First-principles data

At the r²SCAN level, Ti4Ir2Pt3 (C2/m) shows a Curie–Weiss temperature of 207 K.
At the r²SCAN level, the 193Ir Mössbauer spectrum of Sr2Ir2In3 (No. 12) shows an Ir quadrupole splitting of -3.63 mm/s, a Vzz at the Ir nucleus of -21.0 ×10²¹ V/m² and an Ir-site field-gradient asymmetry parameter of 0.88.
At the r²SCAN + spin-orbit coupling level, Sc2Fe3Si (No. 166) shows an orbital contribution to the Fe magnetic moment with spins oriented along the c axis of 0.053 μ_B and a m_orb(Fe) for M ∥ a of 0.044 μ_B.
At the r²SCAN level, Rb2BaCr3F12 (R-3m) shows a Curie point Tc of 92 K, a mean-field estimate of the ordering temperature of 180 K, a Curie–Weiss temperature of 180 K, a magnon bandwidth of 42 meV, a spin stiffness D of 26 meV Å² and an exchange stiffness A of 0.36 pJ/m.